{"formula": "Co2CrGaO6", "sg": "#146", "case": "(0001) in-plane biaxial strain of +0.8%", "xc": "MACE-MPA-0 (machine-learned potential)", "energy relative to the unstrained cell [meV/atom]": 1.081, "mean in-plane stress, positive in tension [GPa]": 2.236}
{"formula": "Ti2CuAl", "sg": "#47", "case": "+3% biaxial strain in (001), no Poisson relaxation", "xc": "PET-OMat-S (machine-learned potential)", "energy relative to the unstrained cell [meV/atom]": 21.95, "mean in-plane stress, positive in tension [GPa]": 7.147}
{"formula": "Cs2RbAsF6", "sg": "#225", "case": "(110) in-plane biaxial strain of -1.2%", "xc": "PBEsol", "energy relative to the unstrained cell [meV/atom]": 0.934, "mean in-plane stress, positive in tension [GPa]": -0.606}
{"formula": "ordered LaP0.8Sb0.2", "sg": "#12", "case": "(001) in-plane biaxial strain of -1%", "xc": "PET-OMat-S (machine-learned potential)", "energy relative to the unstrained cell [meV/atom]": 2.338, "mean in-plane stress, positive in tension [GPa]": -1.284}
{"formula": "CsLaS2", "sg": "R-3m", "case": "-0.8% biaxial strain in the (11-20) plane", "xc": "r2SCAN", "energy relative to the unstrained cell [meV/atom]": 1.100, "mean in-plane stress, positive in tension [GPa]": -0.637}
{"formula": "FeNi6Ge", "sg": "#123", "case": "[001] axis strained uniaxially by +0.8%", "xc": "MACE-MPA-0 (machine-learned potential)", "energy relative to the unstrained cell [meV/atom]": 0.316, "uniaxial stress, positive in tension [GPa]": 1.123}
{"formula": "ZnSnCl6", "sg": "#148", "case": "(0001) in-plane biaxial strain of +3%", "xc": "PBEsol", "energy relative to the unstrained cell [meV/atom]": 4.108, "mean in-plane stress, positive in tension [GPa]": 1.035}
{"formula": "Ag5Se2Cl", "sg": "C2/m", "case": "+2.4% biaxial strain in the (001) plane", "xc": "PET-OMat-S (machine-learned potential)", "energy relative to the unstrained cell [meV/atom]": 5.150, "mean in-plane stress, positive in tension [GPa]": 1.593}
{"formula": "InGaZnO4", "sg": "#160", "case": "+3% biaxial strain in (11-20), no Poisson relaxation", "xc": "r2SCAN", "remark": "doubtful: two programs disagree under PBEsol", "energy relative to the unstrained cell [meV/atom]": 23.95}
{"formula": "Ru2CoNiSi4", "sg": "#65", "case": "(010) in-plane biaxial strain of +1.5%", "xc": "SevenNet-0 (machine-learned potential)", "energy relative to the unstrained cell [meV/atom]": 3.973, "mean in-plane stress, positive in tension [GPa]": 3.370}
{"formula": "Pb5SnS3Te3", "sg": "#156", "case": "[0001] axis strained uniaxially by +1.2%", "xc": "PBEsol", "energy relative to the unstrained cell [meV/atom]": 0.533, "uniaxial stress, positive in tension [GPa]": 0.542}
{"formula": "In2Ga2PSb3", "sg": "P3m1", "case": "-2.4% biaxial strain in the (0001) plane, other dimensions held", "xc": "optPBE-vdW", "energy relative to the unstrained cell [meV/atom]": 11.67, "mean in-plane stress, positive in tension [GPa]": -2.565}
{"formula": "double perovskite Ba2YNbO6", "case": "(001) in-plane biaxial strain of +1.6%", "xc": "r2SCAN", "energy relative to the unstrained cell [meV/atom]": 7.083, "mean in-plane stress, positive in tension [GPa]": 4.834}
{"formula": "CoNi4", "sg": "I4/m", "case": "+1.5% shear strain between [110] and [001]", "xc": "EAM (force field)", "energy relative to the unstrained cell [meV/atom]": 0.923, "shear stress [GPa]": 1.800}
{"formula": "B5AlP5As", "sg": "P3m1", "case": "+1.5% uniaxial strain along [11-20]", "xc": "GFN1-xTB (tight binding)", "energy relative to the unstrained cell [meV/atom]": 2.373, "uniaxial stress, positive in tension [GPa]": 3.682}
{"formula": "Li5HCl4", "sg": "#139", "case": "[110] axis strained uniaxially by +1%", "xc": "PBEsol", "energy relative to the unstrained cell [meV/atom]": 0.185, "uniaxial stress, positive in tension [GPa]": 0.512}
{"formula": "Cr3Fe5", "sg": "#65", "case": "(001) in-plane biaxial strain of +1%", "xc": "MEAM (force field)", "energy relative to the unstrained cell [meV/atom]": 0.803, "mean in-plane stress, positive in tension [GPa]": 1.032}
{"formula": "ordered WSe1.25Te0.75", "sg": "#156", "case": "(0001) in-plane biaxial strain of +1%", "xc": "LDA", "energy relative to the unstrained cell [meV/atom]": 2.736, "mean in-plane stress, positive in tension [GPa]": 2.057}
{"formula": "HfZrB", "sg": "#10", "case": "(001) in-plane biaxial strain of +1.6%", "xc": "MACE-MPA-0 (machine-learned potential)", "energy relative to the unstrained cell [meV/atom]": 7.685, "mean in-plane stress, positive in tension [GPa]": 4.590}
{"formula": "Cs2GeCl5Br", "sg": "I4mm", "case": "+3% uniaxial strain along [001], other dimensions held", "xc": "r2SCAN", "energy relative to the unstrained cell [meV/atom]": 0.980, "uniaxial stress, positive in tension [GPa]": 0.476}
{"formula": "In5GaP4Sb2", "sg": "#25", "case": "+1.6% biaxial strain in (010), no Poisson relaxation", "xc": "MACE-MPA-0 (machine-learned potential)", "energy relative to the unstrained cell [meV/atom]": 5.649, "mean in-plane stress, positive in tension [GPa]": 1.921}
{"formula": "LaCdPS", "sg": "#166", "case": "shear strain of +3.6% between the [0001] and [1-100] directions", "xc": "SevenNet-l3i5 (machine-learned potential)", "energy relative to the unstrained cell [meV/atom]": 2.296, "shear stress [GPa]": 0.834}
{"formula": "Li10SiP2Se12", "sg": "#105", "case": "[100] axis strained uniaxially by -1%", "xc": "r2SCAN", "energy relative to the unstrained cell [meV/atom]": 0.189, "uniaxial stress, positive in tension [GPa]": -0.266}
{"formula": "pyrite-type SiN2", "case": "(001) in-plane biaxial strain of +2.4%", "xc": "GFN1-xTB (tight binding)", "energy relative to the unstrained cell [meV/atom]": 19.08, "mean in-plane stress, positive in tension [GPa]": 15.64}